Calculated properties

Compound, Space group, Case, Method, Result
SnZnAgRu, F4̄3m, lattice parameters set to RuRhZnSn values, OFR2, density of states within about 0.2 eV of the Fermi level 0.511 states/eV per atom; mean Fermi velocity 6.202 10⁵ m/s
ScMnNiPt, F-43m, on the lattice of ScMnRhPt, DFT-r2SCAN, density of states within about 0.2 eV of the Fermi level 0.657 states/eV per atom; mean Fermi velocity 4.974 10⁵ m/s; spin polarisation near the Fermi level -25.82 %; largest spin moment on one atom 4.227 μB
TaPt5, C2/m, +3% biaxial strain in the (001) plane, DFT (LDA), density of states within about 0.2 eV of the Fermi level 0.696 states/eV per atom
VRu3, P63/mmc, -, HSEsol+SOC, density of states within about 0.2 eV of the Fermi level 0.934 states/eV per atom